DFT results

In5Rh in Pmma by rMS-RPBEl => near-Fermi-level density of states (DOS, window half-width ≈ 0.4 eV) 0.354 states/eV per atom
Nb2Ti2CN3 in C2/m, O at the N position (next to 3 Nb and 3 Ti), 8.33% O substitution by r2SCAN+SOC => near-Fermi-level density of states (DOS, window half-width ≈ 0.4 eV) 0.327 states/eV per atom
Ta2Ge in Pnma by DFT (PBEsol) => near-Fermi-level density of states (DOS, window half-width ≈ 0.4 eV) 0.381 states/eV per atom
PtRhSi in F-43m, Au at the Pt position, 1/8 substitution by DFT-LDA => near-Fermi-level density of states (DOS, window half-width ≈ 0.4 eV) 0.296 states/eV per atom
Zn3Au9La in P-1, neutral La on the Au site (12-fold site), 26-atom host supercell by DFT (PBEsol) => near-Fermi-level density of states (DOS, window half-width ≈ 0.4 eV) 0.367 states/eV per atom
ZnCuRhLa in R3m by DFT (PBEsol) => near-Fermi-level density of states (DOS, window half-width ≈ 0.4 eV) 0.489 states/eV per atom
InCuMg4 in C2/c, Li at the Mg position (13-fold site), 1/16 substitution by HSE06 hybrid DFT => near-Fermi-level density of states (DOS, window half-width ≈ 0.4 eV) 0.304 states/eV per atom
Zn4AgCa2Ge3 in P-4m2 by DFT-LDA => near-Fermi-level density of states (DOS, window half-width ≈ 0.4 eV) 0.258 states/eV per atom
Ti2IrRh9 in P4/mmm, neutral Ti vacancy, 48-atom cell by HSE06 hybrid DFT => near-Fermi-level density of states (DOS, window half-width ≈ 0.4 eV) 0.616 states/eV per atom
GaZr3O in Cmcm, neutral Ga on the Zr site (15-fold site), 30-atom host supercell by BEEF-vdW => near-Fermi-level density of states (DOS, window half-width ≈ 0.4 eV) 0.599 states/eV per atom
4Hb-TaSe2 in P63/mmc, V substituting for Ta (site 2 of 2), 25% V by DFT (PBEsol) => near-Fermi-level density of states (DOS, window half-width ≈ 0.4 eV) 0.517 states/eV per atom, maximum site-projected spin moment 1.090 μB
TiW7 in P4/mmm, neutral W vacancy (site 4 of 4), 32-atom cell by HSE06 hybrid DFT => near-Fermi-level density of states (DOS, window half-width ≈ 0.4 eV) 0.445 states/eV per atom
AgIn2Sn2 in I4mm by HSE06 hybrid DFT => near-Fermi-level density of states (DOS, window half-width ≈ 0.4 eV) 0.405 states/eV per atom
Al2PAs in R-3m by r2SCAN+SOC => near-Fermi-level density of states (DOS, window half-width ≈ 0.4 eV) 0.277 states/eV per atom
YRhBC in P4/nmm, N substituting for C, 1 in 8 by r2SCAN meta-GGA => near-Fermi-level density of states (DOS, window half-width ≈ 0.4 eV) 0.366 states/eV per atom
Mn5Si3-type Y5Si3, Ca at the Y position (15-fold site), 10% Ca substitution by HSE06 hybrid DFT => near-Fermi-level density of states (DOS, window half-width ≈ 0.4 eV) 0.407 states/eV per atom